Simulation summary

With r2SCAN meta-GGA, we obtain for the (02-21) surface plane of Rb₂BaPb₂UO₉ [P-3m1, #164] (remark: may be polar) a surface energy σ of 0.89 J m⁻². With r2SCAN meta-GGA, we obtain for the (001) surface plane of YNi₂Si₂ [I4/mmm, #139] (nonmagnetic calculation) a surface energy σ of 1.89 J m⁻². With r²SCAN+rVV10, we obtain for the (11-20) surface plane of K₃Mo₂O₇Br [P6₃/mmc, #194] (remark: perhaps lowered by a distortion) a surface energy σ of 0.19 J m⁻². With r²SCAN+rVV10, we obtain for the (201) surface plane of (BF₃)(PF₃) [P2₁3, #198] a surface energy σ of 0.06 J m⁻².